First-principles data

orthorhombic Ti3NbIr2 (Cmmm, #65) by N12 → heat of formation -0.6 eV atom⁻¹
tetragonal Ga2Se2Te (I41md, #109), +0.5% strain applied along the [001] axis by AM05 → theoretical VBM–CBM gap 1.7 eV
Y5ScN4 (C2/m) by DFT-r2SCAN → average distance from Sc to its 3 nearest neighbors 2.396 angstrom, average distance from Y to its 3 nearest neighbors 2.377 angstrom
rhombohedral PdSnTe2 (R-3m, #166) by DFT-PBEsol → mean density of states in a window of roughly ±0.2 eV centred on EF 0.539 states/eV per atom, mean Fermi velocity ⟨vF⟩ 8.482 10⁵ m/s, Voigt–Reuss–Hill shear modulus 31.13 GPa, polycrystalline Young's modulus (Hill) 81.94 GPa, stiffness matrix element C11 116.8 GPa, stiffness matrix element C12 47.86 GPa
rhombohedral B5P3AsSb (R3m, #160) by DFT-r2SCAN (remark: without LO-TO splitting) → highest-frequency Γ mode without LO–TO splitting 809 cm⁻¹
In2BiP (P-4m2) by TPSS → cell volume per atom 32 Å3/atom
monoclinic TiSi3O8 (P2/m, #10) by DFT-PBEsol → incompressibility 273 GPa
trigonal TiNbGaC (P-3m1, #164) by DFT (LDA) → heat of formation -0.7 eV atom⁻¹